formula; system; functional; remark; result
polar orthorhombic ZrO2 with Si substituting for 6.25% of the cations; Zr30Si2O64 SQS supercell, one configuration, matched to the polar phase's (001) plane at +1% biaxial strain, own lowest-energy orientation; r²SCAN+rVV10; the best-oriented polar phase is strongly distorted; "average effective coordination number of Si 4.8; mean bond length around Si 1.734 Å; average effective coordination number of Zr 6.3; mean bond length around Zr 2.133 Å; average effective coordination number of O 3.0; mean bond length around O 2.085 Å"
HfO2 in the antipolar Pbca structure with a cation-site Si doping level of 6.25%; Hf30Si2O64 SQS supercell, one configuration, matched to the polar phase's (111) plane at -3% biaxial strain, own lowest-energy orientation; r²SCAN+rVV10; -; "average effective coordination number of Si 4.8; mean bond length around Si 1.768 Å; average effective coordination number of Hf 6.7; mean bond length around Hf 2.111 Å; average effective coordination number of O 3.2; mean bond length around O 2.070 Å"